Simulation summary

- Mg4SnSb (P4/mmm): PBEsol (remark: without LO-TO splitting) maximum zone-center phonon frequency (no LO-TO splitting) 233 cm⁻¹
- LiSr2O6I (R-3): r2SCAN (remark: without LO-TO splitting) maximum zone-center phonon frequency (no LO-TO splitting) 735 cm⁻¹
- AgGa2Zn5 (I4/mmm): PET-MAD-S 1.6 (machine-learned potential) (remark: without LO-TO splitting) maximum zone-center phonon frequency (no LO-TO splitting) 188 cm⁻¹
- Ti4Ru3Ag (Pmmm): PBEsol (remark: without LO-TO splitting) maximum zone-center phonon frequency (no LO-TO splitting) 311 cm⁻¹